compound, symmetry, method, volume per atom [Å^3/atom]
Al2Cu2Ca2Ba, #166, optPBE-vdW, 27.6